Computed values

At the PBEsol0 level, Li₈O₃S in P4̄2m shows a calculated band gap of 4.34 eV. According to PBEsol, a sheet of GeSe (in-plane strain: +2%, biaxial) (remark: without LO-TO splitting) has a top optical phonon of 240 cm⁻¹. According to PBEsol, LaAgO₂ in R3̄m (P = 10 GPa) has a lowest optical phonon at the zone centre (negative if imaginary) of 83.05 cm⁻¹, a mean electronic relative permittivity of 5.184, a long-wavelength refractive index (mean over directions) of 2.277 and a birefringence (extraordinary less ordinary index) of -0.118. According to PBE, L12 Fe₃Ni has a net moment of 2.09 μB per atom. According to r²SCAN, α-MnTe in P63/mmc has a net moment of 0.00 μB per atom. At the PET-OMAD-S (machine-learned potential) level, Ta₃VO₁₀ in Pm (P = 5 GPa) shows a volume of 13.0 Å³ per atom. At the PBE+D3(BJ) level, Re4S5SeTe2 in P3m1 (at 2 GPa) (remark: doubtful) shows a largest spin moment on one atom of 0.180 μB. At the PBE level, Mg₃Zn₅O₈ in Imm2 shows a calculated smallest direct gap of 1.647 eV. At the LDA (VWN) level, CaMnSe₂ in I4₁/amd shows a net moment of 0.00 μB per atom. According to r²SCAN, ZrWHfC₃ in P3m1 (same cell size and shape as ZrWTaC₃) has a calculated band gap of 0.00 eV. According to PBE, Ba₂ZrSi₂O₈ in P4bm ((001) plane strained biaxially by +3%) has a lattice constant a of 9.107 Å, a lattice constant c of 5.094 Å, a density of 4.323 g/cm³, a mean distance to the nearest neighbour of 1.851 Å, a shortest distance from Si to its first shell of neighbours of 1.606 Å and a longest distance from Si to its first shell of neighbours of 1.702 Å. At the LAK level, NbTi₃O₈ in P2/m (remark: doubtful: it includes the strain energy of another functional's geometry) shows an energy relative to the C2/m structure of -6.13 meV/atom. At the SevenNet-0 (machine-learned potential) level, Ga3PSb2 in I-4m2 shows a volume of 26.4 Å³ per atom. At the PBE level, Ti₂IrPtSi₄ in Pm (-0.5% uniaxial strain parallel to [010]) shows a longest distance from Ti to its first shell of neighbours of 2.810 Å and a mean transverse strain of 0.162 %. At the r²SCAN level, CoNi₇Ge₄Si₄ in Pm (ε_biax = +2% in the (010) plane, all other strains zero) shows a mean distance to the nearest neighbour of 2.314 Å, a shortest distance from Si to its first shell of neighbours of 2.263 Å and a longest distance from Si to its first shell of neighbours of 2.772 Å. According to PBE, a sheet of InTe (same cell size and shape as InSe) has an ionization potential of 4.96 eV. According to PET-OMat-S (machine-learned potential), GeSi₃O₈ in Immm ((010) plane strained biaxially by +1.5%) has a volume of 8.7 Å³ per atom. According to SevenNet-l3i5 (machine-learned potential), Na₃CaBiSe₄ in P4̄3m has an energy of formation of -0.85 eV per atom. At the PBE level, forsterite (Mg2SiO4) in Pnma (-0.75% uniaxial strain along [100]) shows a mean electron mass of 0.41 electron masses. At the PW91 level, ZnGeTe₂ in P4/mmm shows a calculated band gap of 0.00 eV. At the PBE level, Fe13Co3 in P4/mmm (-1.5% biaxial strain in the (001) plane) shows a strain normal to the (001) plane of 1.808 %. At the rVV10 level, Pb₂SnI₆ in P3̄m1 (remark: without LO-TO splitting) shows a top optical phonon of 137 cm⁻¹. According to LDA, Ge₃Si in P6̄m2 (+2% uniaxial strain parallel to [0001]) has an energy relative to the unstrained cell of 4.457 meV/atom and a uniaxial stress, positive in tension of 3.243 GPa. At the PET-OMat-S (machine-learned potential) level, AsP2 in C2/m (remark: doubtful: it includes the strain energy of another functional's geometry) shows an energy of formation of 0.18 eV per atom. According to SevenNet-l3i5+D3(BJ) (machine-learned potential), wurtzite GaAs in P6₃mc has a lowest optical phonon at the zone centre (negative if imaginary) of 58.92 cm⁻¹. According to PBEsol, Hf₄ZnSn in C2/m ((001) plane strained biaxially by -3%) has a lattice constant a of 10.31 Å, a lattice constant b of 3.537 Å, a lattice constant c of 6.850 Å, a density of 12.58 g/cm³, a mean distance to the nearest neighbour of 2.884 Å and a shortest distance from Sn to its first shell of neighbours of 2.982 Å. At the PBE level, PtSn₃P₂ in P1 ((001) plane strained biaxially by -0.8%) shows a calculated band gap of 0.00 eV. At the EAM (force field) level, Ta₂W₂Mo₃ in C2/m (remark: without LO-TO splitting) shows a top optical phonon of 244 cm⁻¹. According to rSCAN, LuAlO₃ in R3c has a mean electron mass of 0.41 electron masses. At the PBE level, Zn₇Se₂Te₅ in R3m ((0001) plane strained biaxially by -2.4%) shows a strain normal to the (0001) plane of 1.440 %. At the PBEsol level, ZrGa in Pnma shows an energy of formation of -0.67 eV per atom. At the PBEsol level, Co₂PBr in P6̄m2 (ε_biax = -1.5% in the (0001) plane, all other strains zero) shows a mean Fermi velocity of 2.187 10⁵ m/s, an energy relative to the unstrained cell of 6.221 meV/atom and a mean in-plane stress, positive in tension of -4.870 GPa.